Computed values

Crystal, Functional, Remark, Result
SnO2(101) with a Bi2O2Te(112) overlayer, r²SCAN+rVV10, -, work of separation 0.715 J/m^2; shortest distance across the interface 2.33 angstrom; potential step due to the interface dipole -1.26 eV
InGaSb2(100) [zincblende (110)] with a tetragonal ZrO2(100) overlayer, r²SCAN+rVV10, -, work of separation 0.886 J/m^2; shortest distance across the interface 1.83 angstrom; potential step due to the interface dipole -1.43 eV
BeSe(110)/rhombohedral LaAlO3(11-20) heterojunction, r²SCAN+rVV10 with HSE06 band edges, -, ΔEv (BeSe relative to LaAlO3) 3.12 eV; ΔEc (BeSe relative to LaAlO3) 1.22 eV
CdP2(100) with a c-BN(110) overlayer, r²SCAN+rVV10, -, work of separation 0.417 J/m^2; shortest distance across the interface 2.31 angstrom; potential step due to the interface dipole 0.330 eV
Fm-3m TiN(100) on Pnma YF3(010), r²SCAN+rVV10, -, shortest distance across the interface 2.31 angstrom; potential step due to the interface dipole 0.0713 eV
P6/mmm TiB2(10-12) on I-4 Cu2ZnGeTe4(001), r²SCAN+rVV10, this method failed a lab check: work of separation, work of separation 2.63 J/m^2
"P212121 Rb2S5(001) on P42/mnm SnO2(100), fit 2", r²SCAN+rVV10 with HSE06 band edges, -, ΔEv (Rb2S5 relative to SnO2) 2.47 eV; ΔEc (Rb2S5 relative to SnO2) 2.37 eV
"Fm-3m CeO2(110) on Cmcm La3TaO7(001), fit 2", r²SCAN+rVV10 with HSE06 band edges, -, ΔEv (CeO2 relative to La3TaO7) -0.634 eV; ΔEc (CeO2 relative to La3TaO7) -2.08 eV